Computed values

pristine AlN(10-10), ordered monolayer of the carboxylic acid C12H25NO2 (R-COOH → RCOO* + H*, R = 11-aminoundecyl, H* on a surface anion), 2-molecule cell, 4.32 molecules/nm² by r2SCAN+rVV10 on rev-vdW-DF2 geometries (remark: this kind of calculation missed its lab check; such changes were mostly too negative) -> surface-dipole contribution to the work function change on coating (vacuum-level step, no band bending) -0.94 eV
amorphous InGaZnO_x (In/Ga/Zn molar ratio 5/1/6), In atom (bonded to 5 O; 3.60 Å from the defect) at interstitial H (charge -1; as a hydroxyl; nearest metals Zn at 2.5 Å, Zn at 2.6 Å, Ga at 2.6 Å, Zn at 2.7 Å and Zn at 3.0 Å) by r²SCAN (remark: such values missed their lab check, which had only other elements; a learned potential made the glass; it may ionize in a larger cell; metals trap two of the electrons, and in HSE06 such forms are almost never as stable as charge +1; includes a lasting rearrangement of the glass) -> C_Q (e²qQ/h) of ¹¹⁵In 339 MHz, quadrupole asymmetry parameter η 0.89